HSE06 (partly with r²SCAN force constants) + T-matrix and Boltzmann transport predicts that Zr substituting for Al (Zr_Al) in aluminum nitride (+1 charge state, 1 × 10²⁰ defects per cm³, excluding scattering by free carriers, isotropic average) (remark: the same calculation in r2SCAN missed its lab check on dopants that give free carriers; the defect's scattering is probably a little low) has a reduction in lattice thermal conductivity at 300 K of 59 % and an excess thermal resistivity at 300 K of 4.2 m K/kW.

r²SCAN + T-matrix and Boltzmann transport predicts that Si in an interstitial position (Si_i) in germanium (neutral, defect concentration 1 × 10²⁰ cm⁻³) (remark: this method missed its lab check) has a reduction in lattice thermal conductivity at 300 K of 51 % and an excess thermal resistivity at 300 K of 17 m K/kW.